First-principles data

[SG4] Nb2Zr2Hf3N7 (R3m), Sn_Hf (site 2 of 3), 16.7% Sn: N(E) within ~0.4 eV of E_F = 0.307 states/eV per atom
[HSE06] RuNi2Al3 (P-3m1), neutral Al-on-Ru antisite, 36-atom cell: N(E) within ~0.4 eV of E_F = 0.332 states/eV per atom
[rVV10] Cu2CaP2 (P4/nmm), Ca_Cu (q = 0) (5-fold site), 30-atom cell: N(E) within ~0.4 eV of E_F = 0.254 states/eV per atom
[MS-B86bl] AuBaGe (P213), Sb_Ge, 1 in 8: N(E) within ~0.4 eV of E_F = 0.460 states/eV per atom
[SCAN] Sc5SiSe4 (I4/m): N(E) within ~0.4 eV of E_F = 0.460 states/eV per atom
[r2SCAN] TaHf7C6N2 (Cm), V_Hf (q = 0) (site 7 of 7), 48-atom cell: N(E) within ~0.4 eV of E_F = 0.159 states/eV per atom
[r2SCAN] high-pressure cubic palladium(II) fluoride, In_Pd, 1 in 8: N(E) within ~0.4 eV of E_F = 0.630 states/eV per atom
[BEEF-vdW] SnHfS3Te (P3m1), As_S (site 2 of 3), 1 in 12: N(E) within ~0.4 eV of E_F = 0.322 states/eV per atom
[r²SCAN+SOC] CdSiAs2 (cadmium silicon arsenide) (P-4m2), Cd_As (q = 0), 32-atom cell: N(E) within ~0.4 eV of E_F = 0.202 states/eV per atom
[r2SCAN] Rh4PtAl5 (P4/mmm), neutral Al vacancy (site 3 of 3), 40-atom cell: N(E) within ~0.4 eV of E_F = 0.281 states/eV per atom
[PBEsol] CaIrIn4 (Pmma): N(E) within ~0.4 eV of E_F = 0.264 states/eV per atom
[SCAN+rVV10] PdTl2F5 (P4/mmm), neutral F interstitial, 32-atom cell (remark: doubtful: the k-mesh, or the interpolation on it, may be too coarse): N(E) within ~0.4 eV of E_F = 0.075 states/eV per atom